formula, system, method, remark, principal ¹³⁹La hyperfine value (smallest in size) [MHz], principal ¹³⁹La hyperfine value (middle in size) [MHz], principal ¹³⁹La hyperfine value (largest in size) [MHz]
hexagonal La₂O₃, "complex of silicon at the lanthanum position and nitrogen at the oxygen position, charge +3, spin 1/2, on the O site with 4 La at a mean 2.39 Å, about C1 symmetry, nucleus: La with 7 O at 2.30 to 2.86 Å, 3.63 Å from the atom with the most spin", HSE06, the isotropic part lacks core polarization, 4.67, 4.83, 14.8